Calculated properties

According to PBE, B2 AlRu (space group Pm-3m) has a compression modulus of 205 GPa. Measurements on it find a bulk modulus of 208 GPa.

According to PBEsol, a two-dimensional crystal of WMoS4 (-1.5% equibiaxial in-plane strain) has an E_vac − E_CBM of 4.01 eV.

According to PBEsol, TaWMo2Ge4Si4 (space group Imm2) (at 20 GPa) has a mean density of states in a window of roughly ±0.4 eV centred on EF of 0.264 states/eV per atom.

According to r2SCAN, monoclinic RbCr2Mn2O8 (space group C2/m) has a theoretical lowest unoccupied minus highest occupied band energy on the Brillouin-zone sampling grid (can exceed the band gap, 0 if smaller than 0.1 eV) of 0.00 eV.

According to r2SCAN, CsLiZnF4 (space group P4/mmm) (at 2 GPa) has a V/N of 15.4 Å³/atom.

At the SevenNet-l3i5 (machine-learned potential) level, tetragonal Hf4N3 (space group I4/mmm) (+0.5% (001) biaxial strain) shows a V/N of 13.4 Å³/atom.

According to PBE+D3, trigonal Al3AsSb2 (space group P3m1) (-1% (10-10) biaxial strain) has a harmonic mean of the directional hole effective masses of 0.190 mₑ.

According to HSE06, tetragonal In2PAs (space group P-4m2) ([110], [001] shear strain component = +2.4%) has a theoretical band gap Eg of 0.87 eV.

According to r2SCAN+D3(BJ), a two-dimensional crystal of BaSn3O4 (remark: doubtful) has an ionisation energy of 5.64 eV.

At the PBE level, a two-dimensional crystal of CuI (cuprous iodide) (uniaxial strain of -3% in the sheet plane, transverse to the shortest primitive vector) shows a ⟨dNN⟩ of 2.677 angstrom, a geometric thickness (center to center of the outermost atoms) of 3.491 angstrom, a min. I–1NN distance of 2.677 angstrom and a d_max from I to its first coordination shell of 2.677 angstrom.

According to PBEsol, trigonal AlGaN2 (space group P3m1) (-3% (11-20) biaxial strain) has a theoretical Eg^dir of 3.019 eV.

At the HSE06@PBE level, cubic Ca2SnZrO6 (space group Fm-3m) shows a theoretical Eg^dir of 5.433 eV.

At the LDA level, trigonal HfSiC2 (space group P3m1) shows a formation energy from the elements of -0.07 eV/atom.

At the rSCAN level, cubic Sb (elemental antimony) (space group Pm-3m) (pressure: 1.5 GPa) shows a theoretical band gap Eg of 0.00 eV. As measured, Sb (amorphous) at ambient pressure has a band gap of 0.1 eV.

According to MACE-MPA-0 (machine-learned potential), tetragonal Ba2ScTaO6 (space group P4/mmm) (remark: without LO-TO splitting) has a highest phonon wavenumber at q = 0 (without LO–TO splitting) of 732 cm-1.

At the PBE level, monoclinic CoPdNi2 (space group C2/m) (+2% [100] uniaxial strain) shows a mean density of states in a window of roughly ±0.2 eV centred on EF of 1.268 states/eV per atom, a Fermi-surface average of vF of 2.540 10⁵ m/s, a spin polarization around the Fermi energy of -76.18 %, a largest on-site spin moment of 1.845 μ_B, a strain-induced change in total energy of 3.501 meV per atom and a uniaxial stress (+ tensile, − compressive) of 4.798 GPa.

According to PET-OMat-S (machine-learned potential), orthorhombic MgAl3B8 (space group Fmmm) has a formation energy from the elements of -0.07 eV/atom.

At the PBE level, GeBi2Te4 (space group I-4m2) shows a lowest optical-branch frequency at the BZ center (negative for an imaginary mode) of -95.67 cm-1.

According to MEAM (force field), trigonal Co2Pd (space group P-3m1) (-3% (0001) biaxial strain) has a strain-induced change in total energy of 27.91 meV per atom and an average of the two in-plane principal stresses (tension taken as positive) of -12.92 GPa.

According to HSE06@PBE, a two-dimensional crystal of GeSb2Se4 (remark: doubtful) has an ionisation energy of 5.86 eV.

According to PBE+U, tetragonal Mg2NiF6 (space group P4_2/mnm) has an a-axis length of 4.694 angstrom and a unit cell dimension c of 9.270 angstrom.

At the PBE level, hexagonal ZrVZn (space group P-62c) shows a largest on-site spin moment of 1.940 μ_B.

At the rSCAN level, orthorhombic Mo3Al (space group Immm) ([010], [001] shear strain component = +1.5%) shows a mean density of states in a window of roughly ±0.2 eV centred on EF of 0.719 states/eV per atom and a Fermi-surface average of vF of 3.935 10⁵ m/s.

According to HSE06@PBE, lithium calcium hexafluoroaluminate (LiCAF) has a theoretical band gap Eg of 10.16 eV. Experiment gives LiCaAlF6 (P-31c) a band gap of 12.65 eV (Li2ZrF6 type).

According to r2SCAN, MgZnGe2O4 (space group Cm) has a ρ of 4.816 g/cm^3, a ⟨dNN⟩ of 1.940 angstrom, an a-axis length of 11.05 angstrom, a b-axis length of 6.140 angstrom, a unit cell dimension c of 6.093 angstrom and a β (conventional cell) of 94.13 degrees.

At the SCAN level, cubic TiSi (titanium monosilicide) (space group F-43m) (remark: doubtful: it includes the strain energy of another functional's geometry) shows a structural energy difference relative to the Pnma form of 1400 meV per atom.

According to PBE, cubic Y3Ni6Si2 (space group Im-3m) has an a-axis length of 8.792 angstrom, a ρ of 6.598 g/cm^3, a ⟨dNN⟩ of 2.524 angstrom, a min. Si–1NN distance of 2.409 angstrom and a d_max from Si to its first coordination shell of 2.409 angstrom.

At the PW91 level, orthorhombic Ti3TaSi4 (space group Pmmm) shows a V/N of 15.0 Å³/atom.

According to rev-vdW-DF2, trigonal MnSnN2 (space group P3m1) (-0.75% (0001) biaxial strain) has a mean density of states in a window of roughly ±0.2 eV centred on EF of 0.445 states/eV per atom, a spin polarization around the Fermi energy of -23.74 %, a largest on-site spin moment of 2.135 μ_B, a strain-induced change in total energy of 1.576 meV per atom and an average of the two in-plane principal stresses (tension taken as positive) of -1.873 GPa.

At the PET-MAD-S 1.6 (machine-learned potential) level, monoclinic In4AlP5 (space group Cm) (-2.25% [010] uniaxial strain) shows a V/N of 24.3 Å³/atom.

At the PET-OMat-S (machine-learned potential) level, a two-dimensional crystal of SnNBr (remark: without LO-TO splitting) shows a highest phonon wavenumber at q = 0 (without LO–TO splitting) of 711 cm-1.

According to PBEsol, orthorhombic Y2FeCo3B4 (space group C222) (+3.6% [001] uniaxial strain) has a d_max from B to its first coordination shell of 2.009 angstrom and an average lateral strain of -0.710 %.